DFT results

Q: What does DFT (r2SCAN) give for the wurtzite-derived Zn₃MoN₄ (110) surface (terminated by Zn over N and Zn)?
A: The tensile surface stress averaged over directions is -1.3 N/m.

Task: estimate the DFT (r2SCAN) result for the CuGa₃P₂Se₂ (001) surface in #115 (terminated by half a plane of Cu over Se).
Answer: tensile surface stress averaged over directions -0.2 N/m

Q: What does DFT (r2SCAN) give for the Zr₆FeZn₂ (10-10) surface in #189 (terminated by Zr over Zn)?
A: The tensile surface stress averaged over directions is 0.6 N/m.

Q: What does DFT (r2SCAN) give for the SrYBS₄ (010) surface in #11 (terminated by S over SrYBS₂)?
A: The tensile surface stress averaged over directions is 0.1 N/m.

Task: estimate the DFT (r2SCAN) result for the (121) surface of NiPt4 in I4/m (ending in NiPt4 over NiPt4).
Answer: tensile surface stress averaged over directions 4.0 N/m

Task: estimate the DFT (r2SCAN) result for the La₃Cr₂N₆ (101) surface in #139 (terminated by CrN over N).
Answer: tensile surface stress averaged over directions 2.3 N/m

Q: What does r2SCAN+rVV10 give for the Ba₂GaBiP (10-1) surface in #11 (terminated by Bi over Ba)?
A: The tensile surface stress averaged over directions is -0.1 N/m.

Q: What does DFT (r2SCAN) give for the (010) surface of La2MgZnS5 in Cmc21 (ending in S over S)?
A: The tensile surface stress averaged over directions is 0.9 N/m.

Task: estimate the DFT (r2SCAN) result for the Yb₂Zn₃Ge₃ (001) surface in #12 (terminated by Yb over Zn).
Answer: tensile surface stress averaged over directions 1.5 N/m

Task: estimate the DFT (r2SCAN) result for the L21 Co₂MnAl (110) surface (terminated by Co₂MnAl over Co₂MnAl).
Answer: tensile surface stress averaged over directions -0.1 N/m

Q: What does r2SCAN+U give for the Na₄CoO₄ (110) surface in #2 (terminated by Na over O)?
A: The tensile surface stress averaged over directions is 0.2 N/m.

Task: estimate the DFT (r2SCAN) result for the (001) surface of ZrCuGa2 in P4/mmm (ending in half a plane of Ga over ZrCu).
Answer: tensile surface stress averaged over directions 0.8 N/m